{"formula": "bare α-quartz SiO2(0001), closed by siloxane bridges", "case": "etch step (*O)3SiF + HF(g) + NH3(g) → (*O)2SiF2 + *OH + NH3(g) (HF breaking the Si-O back bond, with NH3 as the proton's relay; once the site has reacted with 1 HF), 1.44 nm² cell", "xc": "r²SCAN+rVV10", "remark": "this method missed its lab check on barriers", "forward barrier from the adsorbed state [eV]": 0.21, "transition-state energy relative to the separated reactants [eV]": -0.85, "reverse activation energy from an intermediate [eV]": 0.14, "effective activation energy E_a,eff (largest rise from any state to any subsequent state, desorption included) [eV]": 0.73}
{"formula": "porous organosilicate glass (SiCOH) with two methyl groups to three Si (modelled as Si27C18O45H54)", "case": "reaction Si-CH3 + H2S → Si-SH + CH4 of one molecule with one Si-CH3 bond, at the bond with the lowest transition state found", "xc": "r²SCAN on r²SCAN+rVV10 geometries", "remark": "barely checked against measurements; the glass is a bond-switching model; probably about 0.2 eV too low, to judge by coupled cluster on molecules", "barrier height from the molecule's lowest-energy configuration adjacent to the bond [eV]": 2.45}
{"formula": "hydroxylated m-HfO2(-111) (2.3 terminal OH nm⁻², 2.3 bridging OH nm⁻²)", "case": "reaction O-H* + Ge2H6 → O-GeH3* + GeH4 (first ligand exchange; GeH3 = germyl), lateral cell size 1.31 nm²", "xc": "RPBE//r²SCAN+rVV10", "remark": "r2SCAN+rVV10 missed its lab check on barriers", "forward barrier from the adsorbed state [eV]": 1.30, "transition-state energy relative to the separated reactants [eV]": 1.56, "activation barrier for the reverse reaction, starting from the adsorbed products [eV]": 0.97, "overall ΔE‡ including the desorption step (greatest rise from any state to any that follows it) [eV]": 1.56}
{"formula": "bare α-Al2O3(0001)", "case": "reaction SiH3* → SiH2* + H* (further dissociation; following SiH3(NiPr2) → SiH3* + NiPr2*; the grafted Si is bonded to one O of the surface), 1.37 nm² cell", "xc": "RPBE//r²SCAN+rVV10", "remark": "not checked against measurements", "activation energy [eV]": 0.31, "activation energy for the back reaction [eV]": 0.65}
{"formula": "GeSe (amorphous)", "case": "reaction Ge-Ge + HCl → Ge-Cl + H-Ge of one molecule with one Ge-Ge bond, at the bond with the most stable TS found", "xc": "PBE0-D3(BJ) on r²SCAN+rVV10 geometries", "remark": "barely checked against measurements; a learned potential made the glass; probably about 0.2 eV too low, to judge by coupled cluster on molecules; the molecule may have easier ways to react; the attacked bond doesn't fully break", "barrier height from the molecule's lowest-energy configuration adjacent to the bond [eV]": 0.79}
{"formula": "Ta(110) with 0.8 Cl per nm² on its terrace", "case": "etch step *TaO + *Cl → TaOCl(g) (the Ta is an adatom, and takes Cl from the terrace), 1.23 nm² cell", "xc": "rev-vdW-DF2//r²SCAN+rVV10", "remark": "not checked against measurements", "E_TS − E_IS [eV]": 0.35, "reverse activation barrier relative to the adsorbed products [eV]": 0.29}
{"formula": "Si(100)-(2×1), with one F on each dimer atom", "case": "etch step (*Si)2CF2 → the surface without it + CF2(g) (CF2 leaving; once the site has reacted with 1 F2; C in place of the reacting Si atom), 1.18 nm² cell", "xc": "HSE06-D3(BJ)//r²SCAN+rVV10 with a ωB97M-V cluster correction", "remark": "r2SCAN+rVV10 missed its lab check on barriers; no saddle was found", "activation energy [eV]": 3.45}
{"formula": "hydrogen-passivated germanium (001) surface with 2×1 periodicity", "case": "reaction Si3H8(g) + H* → SiH3* + Si2H6(g) (exchange with a surface group; the two bonds swap partners) at a surface Sn atom next to Ge, lateral cell area of 2.56 nm²", "xc": "r²SCAN+rVV10", "remark": "not checked against measurements", "E_a (relative to the adsorbed state) [eV]": 1.83, "transition-state energy relative to the separated reactants [eV]": 1.39, "E_a,rev (from adsorbed products) [eV]": 2.09, "E_a,overall incl. desorption (largest energy increase from any state to a later one) [eV]": 1.83}
{"formula": "Ge(110), with one H on each top Ge atom", "case": "etch step (*Ge)(*GeH)2Ge• + XeF2(g) → (*Ge)(*GeH)2GeF + XeF(g) (the dangling bond taking F from XeF2), 1.36 nm² cell", "xc": "r²SCAN+rVV10", "remark": "this method missed its lab check on barriers; no saddle was found; semilocal DFT tends to lower or remove radicals' barriers; the barrier from the intact adsorbed state is unknown", "reaction barrier relative to the initial structure of the pathway [eV]": 0.00}
{"formula": "β-Si3N4(0001) with 6.0 Cl and 6.0 NH per nm²", "case": "etch step Cl2(g) → Cl (near the surface, with no covalent bond to it) + Cl (on the site's own Si), with the surface's Si-Cl parted, which frees Cl, where Cl isn't free, but shares its unpaired electron with Cl, 2.6 Å away (the first reaction of Cl2 near the Si-N back bond (to *N) of (*N)2(*NH)SiCl), 1.50 nm² cell", "xc": "RPBE//r²SCAN+rVV10", "remark": "r2SCAN+rVV10 missed its lab check on barriers; a spin crossing wasn't calculated; another bond may react more easily; its electronic state is in doubt", "activation energy E_a, referenced to the adsorbed state [eV]": 3.66, "transition-state energy relative to the separated reactants [eV]": 3.81, "energy barrier for the back reaction [eV]": 1.11, "overall barrier height, max(E_j − E_i) for state j after state i [eV]": 3.81}
{"formula": "YF3(010)", "case": "ligand transfer F* + Sn(acac)2 → acac* + SnF(acac), which hands acac to a top Y atom (originally bonded to 8 F), A = 1.66 nm² per surface cell", "xc": "RPBE//r²SCAN+rVV10", "remark": "r2SCAN+rVV10 missed its lab check on barriers; a lower path may exist", "E_a from an intermediate [eV]": 0.36, "transition-state energy relative to the separated reactants [eV]": 1.11, "reverse activation barrier relative to the adsorbed products [eV]": 0.47}
{"formula": "In2O3 (amorphous)", "case": "reaction In-O + H2 → In-H + H-O of one molecule with one In-O bond, one In–O bond (2.13 Å, chosen for a low saddle-point energy), In under attack 5-fold coordinated by O, leaving O 4-fold by In at 102°, 112° and 141° to the bond", "xc": "rev-vdW-DF2 on r²SCAN+rVV10 geometries", "remark": "barely checked against measurements; a learned potential made the glass; other bonds change too; probably about 0.2 eV too low, to judge by coupled cluster on molecules; the search is unsure in glasses with a metal; reducing the cations instead may be far more favourable; next to no barrier is left with zero-point energy", "barrier height from the molecule's lowest-energy configuration adjacent to the bond [eV]": 0.03}
{"formula": "otherwise H-capped (11-20) surface of the 4H polytype of SiC", "case": "reaction SiH2Cl* + H* → SiH2* + HCl(g) (elimination from an adsorbed fragment; the group's Cl leaves with the other site's H) at two bonded surface atoms (Si-SiH2Cl and C-H), lateral cell size 1.07 nm²", "xc": "HSE06-D3(BJ)//r²SCAN+rVV10 with a CCSD(T) cluster correction", "remark": "not checked against measurements; the reference surface relaxed to a lower form", "activation energy [eV]": 3.87, "activation barrier for the reverse reaction, starting from the adsorbed products [eV]": 1.00}
{"formula": "Al(111) clean surface", "case": "reaction Et* + H* → C2H6 (ligand's removal by adsorbed hydrogen; following C2H6 → Et* + H*), lateral cell area of 1.10 nm²", "xc": "r²SCAN+rVV10", "remark": "not checked against measurements", "activation energy [eV]": 0.88, "E_a,rev (from adsorbed products) [eV]": 1.76}
{"formula": "(10-10) surface of GaN with one NH2 group on each outermost gallium atom and one hydrogen atom on each outermost nitrogen atom", "case": "reaction N-H* + GaCl3 → N-GaCl2* + HCl (first ligand exchange), lateral cell size 0.99 nm²", "xc": "rev-vdW-DF2//r²SCAN+rVV10", "remark": "r2SCAN+rVV10 missed its lab check on barriers", "forward barrier from the adsorbed state [eV]": 0.65, "transition-state energy relative to the separated reactants [eV]": -1.44, "activation barrier for the reverse reaction, starting from the adsorbed products [eV]": 0.92, "overall ΔE‡ including the desorption step (greatest rise from any state to any that follows it) [eV]": 1.53}
{"formula": "fluorinated β-Ga2O3(010), with 11.6 F per nm²", "case": "ligand transfer F* + B(CH3)3 → CH3* + BF(CH3)2, which hands CH3 to a top Ga atom (originally bonded to 3 F and 2 O), 1.37 nm² cell", "xc": "rev-vdW-DF2//r²SCAN+rVV10", "remark": "r2SCAN+rVV10 missed its lab check on barriers; the surface is metastable, as it has a lower form", "activation energy E_a, referenced to the adsorbed state [eV]": 0.38, "transition-state energy relative to the separated reactants [eV]": -0.02, "reverse activation barrier relative to the adsorbed products [eV]": 1.47, "E_a,overall (largest rise from any state to a later one, incl. desorption) [eV]": 0.83}